Q: What does r2SCAN meta-GGA give for an O atom (bonded to 1 H at 0.97 Å, 1 Ti at 2.05 Å and 1 Hf at 2.06 Å; bonded to the added H; 2.0 Å into the monoclinic HfO2(010) from the electrode's outer plane) at interstitial H (2.2 Å into the monoclinic HfO2(010) from the electrode's outer plane) in a stack of monoclinic HfO2(010) between TiN(001) electrodes with 3.7 more O per nm² (remark: one small model of the interface)?
A: The topological (Bader) charge of O in the ground state is -1.28 e and the electron gain on the core-hole atom in bands within about 1 eV of the Fermi level is 0.00.

Q: What does r2SCAN meta-GGA give for a defect pair of a native oxygen interstitial and a titanium atom occupying a hafnium lattice site in baddeleyite-type HfO2 (charge 0, on the O site with 3 Hf at 2.04 to 2.14 Å, atom: O with 1 O at 1.49 Å and 2 Hf at 2.16 to 2.17 Å, part of the defect)?
A: The QTAIM atomic charge of O in the ground state is -0.70 e.

Q: What does r2SCAN meta-GGA give for a defect pair of a zirconium vacancy and a chlorine atom occupying an oxygen lattice site in monoclinic ZrO2 (charge -3, on the O site with 3 Zr at 2.05 to 2.16 Å, atom: O with 2 Zr at 1.92 to 2.00 Å, 2.2 Å from the defect)?
A: The QTAIM atomic charge of O in the ground state is -1.20 e and the Δq_Bader(O) relative to the pristine bulk is 0.10 e.

Q: What does r2SCAN on r2SCAN+rVV10 geometries give for a surface O atom (bonded to Si, and to Hf of the adsorbate; level with the adsorbate-free surface's top heavy atom) beside the adsorbed product of the step O-H* + HfCl4 → O-HfCl3* + HCl on amorphous SiO2 with 4.1 OH groups/nm² (adsorbate coverage of 0.69 per nm²) (remark: one small patch, and a learned potential made the glass; the surface is metastable, as it has a lower form; the product may have lower forms)?
A: The Q_Bader of O (ground state) is -1.45 e and the Bader atomic charge q(O) in the core-hole final state, hole charge counted is -0.83 e.

Q: What does r2SCAN meta-GGA give for a defect pair of an aluminum atom occupying a gallium lattice site and an aluminum atom occupying a gallium lattice site in InGaZnO4 (P2/m) (Ga and Zn ordered in rows, charge 0, atom: O with 2 Al at 1.83 Å and 1 Zn at 2.02 Å, 1.8 Å from the defect)?
A: The QTAIM atomic charge of O in the ground state is -1.56 e and the Δq_Bader(O) relative to the pristine bulk is -0.26 e.

Q: What does r2SCAN meta-GGA give for As on O's site in α-Al2O3 (R-3c) (charge +1)?
A: The Q_O (Bader, single atom at r = 2.8 Å from the defect centre) is -1.69 e, the Q_O (Bader, single atom at r = 2.9 Å from the defect centre) is -1.67 e, the average net Bader charge of 4 oxygen atoms at a distance of 3.0 Å from the defect centre is -1.67 e, the Q_Al (Bader, single atom at r = 3.1 Å from the defect centre) is 2.51 e, the Q_O (Bader, single atom at r = 3.3 Å from the defect centre) is -1.68 e and the Q_Al (Bader, single atom at r = 4.3 Å from the defect centre) is 2.50 e.

Task: estimate the r2SCAN meta-GGA result for a defect pair of hydrogen in an interstitial position and an oxygen vacancy in HfZrO4 (Pc) (polar orthorhombic polymorph, (001) planes occupied alternately by hafnium and zirconium, defect of net charge +1 at the oxygen position 2.04 to 2.14 Å from 2 Hf and 2.17 Å from 1 Zr) (remark: the H fills the vacancy).
Answer: average net Bader charge of 2 oxygen atoms at a distance of 4.2 Å from the defect centre -1.33 e and Q_O (Bader, single atom at r = 4.3 Å from the defect centre) -1.33 e

Task: estimate the r2SCAN on r2SCAN+rVV10 geometries result for a surface O atom (bonded to 3 Ru, and to Si of the adsorbate; 0.1 Å above the adsorbate-free surface's top heavy atom) beside intact adsorbed SiH2I2 on Ru(0001), with a quarter layer of O in hcp hollows (2×2) (coverage 0.99 per nm²) (remark: at best metastable, as a reacted form is lower).
Answer: Q_Bader of O (ground state) -1.23 e and Bader atomic charge q(O) in the core-hole final state, hole charge counted -0.85 e

Q: What does r2SCAN on r2SCAN+rVV10 geometries give for a surface O atom (bonded to H and 2 Zn; donating an H bond to O; 0.2 Å above the adsorbate-free surface's top heavy atom; one of 2 alike) beside the adsorbed product of the step OH* + MeSO3H → O3SMe* + H2O on hydroxylated wurtzite ZnO(0001), with 5.6 bridging OH per nm² (coverage 0.92 per nm²) (remark: the slab has an unscreened polarization field; the product may have lower forms)?
A: The Q_Bader of O (ground state) is -1.30 e and the Bader atomic charge q(O) in the core-hole final state, hole charge counted is -0.80 e.

Task: estimate the r2SCAN meta-GGA result for interstitial F next to interstitial H in bixbyite In2O3 (Ia-3) (charge 0, atom: O with 1 H at 0.98 Å, 3 In at 2.13 to 2.25 Å, 1 F at 2.51 Å and 2 O at 2.64 to 2.65 Å, 1.0 Å from the defect).
Answer: QTAIM atomic charge of O in the ground state -1.31 e and Δq_Bader(O) relative to the pristine bulk -0.02 e

Task: estimate the r2SCAN on r2SCAN+rVV10 geometries result for an O atom (in C2H5O; bonded to C, and to Si of the surface) of reacted Si(OEt)4 (split into C6H15O3Si (on Si) and C2H5O (on Si)) on clean Si(100)-p(2×2) with buckled dimers (adsorbate coverage of 0.85 per nm²) (remark: other products may be lower).
Answer: Q_Bader of O (ground state) -1.40 e, Bader atomic charge q(O) in the core-hole final state, hole charge counted -0.82 e and Bader electron gain ΔN of the adsorbate in response to core ionization (overestimates the transferred charge) 0.19

Q: What does r2SCAN on r2SCAN+rVV10 geometries give for a surface O atom (bonded to 2 H and Al; donating 2 H bonds to O; level with the surface's top heavy atom; one of 3 alike) of AlN(0001) surface with 3/4 of the topmost Al atoms terminated by OH and the remaining 1/4 by H2O (remark: the slab has an unscreened polarization field; the surface is metastable, as it has a lower form)?
A: The Q_Bader of O (ground state) is -1.46 e, the Bader atomic charge q(O) in the core-hole final state, hole charge counted is -0.89 e and the highest minus lowest initial-state O 1s core-level shift (CLS) among like atoms is 0.16 eV.

Q: What does r2SCAN meta-GGA give for a defect pair of a gallium vacancy and a fluorine atom occupying an oxygen lattice site in beta-Ga2O3 (C2/m) (charge -2, on the Ga site with 4 O at 1.84 to 1.87 Å, the Ga site with 4 O at 1.84 to 1.87 Å, the Ga site with 4 O at 1.84 to 1.87 Å and the O site with 3 Ga at 1.84 to 1.94 Å, atom: O with 3 Ga at 1.89 to 1.94 Å, 2.0 Å from the defect)?
A: The QTAIM atomic charge of O in the ground state is -1.27 e and the Δq_Bader(O) relative to the pristine bulk is 0.04 e.